We ran PBEsol on C15 TaCr₂ and found that its incompressibility is 262 GPa.